DFT results

| Formula | Space group | Case | Method | Remark | Result |
|---|---|---|---|---|---|
| PdS | P42/mmc | (101) surface, 9.1 Å film | DFT-LDA | - | electron affinity 5.5 eV |
| PtCu2Al2 | P3m1 | (11-20) surface, 4.1 Å film | HISS+SOC | doubtful: it includes the strain energy of another functional's geometry | surface energy 1.4 J/m2 |
| orthorhombic Fe$_5$As$_4$ | No. 44 | - | PET-OMat-S (machine-learned potential) | - | energy of formation -0.1 eV/atom |
| orthorhombic Zn$_4$AgLa$_2$Ge$_3$ | No. 21 | substitutional indium on the germanium site (4-fold site), 1 out of 9 | r²SCAN+SOC | - | substitution energy 0.0 eV |